At the HSE level, Ca4Ga6O12(O2) [Fmm2] shows a net magnetic moment μ of 0.00 μB/atom.
According to r²SCAN, a (110)-oriented surface of Cu2BeGeS4 [I-42m] (remark: may be polar) has an E_surf of 0.58 J/m².
According to r²SCAN, HoZnPO [P4/nmm] has a mass density of 7.17 g/cm³ and an energy above the convex hull of competing phases of 34 meV/atom.
According to r²SCAN+rVV10, PaTe2 [P-3m1] has a mass density of 7.19 g/cm³ and a cohesive energy of 4.90 eV atom⁻¹.
According to r²SCAN, beta-W-type Nb3In has a theoretical bandgap of 0.00 eV. Experimentally, it has a band gap of 0 eV (a metal, no gap).
At the HSE level, Ca3SbN [Pm-3m] shows a theoretical bandgap of 1.10 eV.
At the r²SCAN level, a (001)-oriented surface of CoPd [P4/nmm] shows an E_surf of 1.63 J/m².
According to r²SCAN, a neutral N vacancy in CaBe8N6 [C2/m] (N-rich) has an E_form of 5.42 eV.
According to the study of a defect (r²SCAN+rVV10, against HSE06's band edges), an interstitial hydrogen atom in PbSnGe2Se4 [Pm] has a ΔE_f of the defect at midgap under optimal growth conditions for its formation of 1.20 eV.
At the the study of adsorption in HSE06 (starting from r²SCAN's structures) level, a (111)-oriented surface of ZnSc2Se4 [Fd-3m] (slab: large) shows a ΔE_ads(CO) at the HSE06 level of -0.67 eV.
According to r²SCAN, Y10Al3Th4N12 [P-3m1] has an E_form of -1.59 eV atom⁻¹.
According to r²SCAN+rVV10, a (210)-oriented surface of NaNO3 [P4332] has an E_surf of 0.19 J/m².